According to r²SCAN+rVV10, GeF4 [I-43m] has an average volume of germanium atoms by Bader partitioning of 6.8 Å3 and an average volume of fluorine atoms by Bader partitioning of 16.3 Å3.
According to DFT (r2SCAN), RbTaTeO6 [Imma] has an average volume of rubidium atoms by Bader partitioning of 28.9 Å3, an average volume of tantalum atoms by Bader partitioning of 8.9 Å3, an average volume of tellurium atoms by Bader partitioning of 8.2 Å3 and an average volume of oxygen atoms by Bader partitioning of 15.0 Å3.
According to r²SCAN+rVV10, EuAg2Te2 [P-3m1] has an average volume of silver atoms by Bader partitioning of 22.9 Å3, an average volume of europium atoms by Bader partitioning of 21.5 Å3 and an average volume of tellurium atoms by Bader partitioning of 36.5 Å3.
At the r²SCAN+rVV10 level, Rb2Ac2ZrS6 [C2/m] shows an average volume of rubidium atoms by Bader partitioning of 29.4 Å3, an average volume of actinium atoms by Bader partitioning of 25.1 Å3, an average volume of zirconium atoms by Bader partitioning of 12.9 Å3 and an average volume of sulfur atoms by Bader partitioning of 35.5 Å3.